Computed values

Formula  Space group  Case  Functional  Remark  Result
RhMo  P4/mmm, tetragonal  -  GGA-PBEsol  without LO-TO splitting  highest phonon wavenumber at q = 0 (without LO–TO splitting) 193 cm⁻¹
Ca2BaBr6  P-31m, trigonal  uniaxially strained by -1.2% along [0001]  TASK  -  calculated electronic band gap 6.82 eV